Co2Sn3Te3(10-11) surface (space group R-3, rhombohedral) was studied in r2SCAN, where its molecular H2 adsorption energy (DFT, r2SCAN) equals -0.59 eV.